{"compound": "CrCl2", "space_group": "#58", "method": "r²SCAN+rVV10", "largest atomic moment [μB]": 3.39, "magnetisation [T]": 0.00, "lead of parallel spins over the best other order [meV per magnetic atom]": -12, "measured": "ordered moment 3.86 μB (distorted rutile, for Cr)"}
{"compound": "La4Lu", "space_group": "#87", "method": "r2SCAN", "largest atomic moment [μB]": 0.34, "magnetisation [T]": 0.00, "size of the spin polarisation at Fermi level [%]": 0.0, "lead of parallel spins over the best other order [meV per magnetic atom]": -14}